Calculated properties

| Compound | Symmetry | System | Theory | Result |
|---|---|---|---|---|
| zirconium selenide ZrSe₃ | P2₁/m | freestanding sheet, 1 monolayer | PBE+D3(BJ) | mean distance to the nearest neighbour 2.558 Å; height between the outermost atoms 6.204 Å; lattice constant a 3.730 Å; lattice constant b 5.386 Å |
| WMoSi4 | C2/m | (100) surface, 3.9 Å film | PBE | mean distance to the nearest neighbour 2.513 Å; distance between the film's outermost nuclei 2.473 Å; shortest distance between two atoms 2.473 Å |